Simulation summary

Calculations on MgLaPt2Zn2 in P-3m1 with HSE06 yield a volume per atom of 19.4 Å3/atom.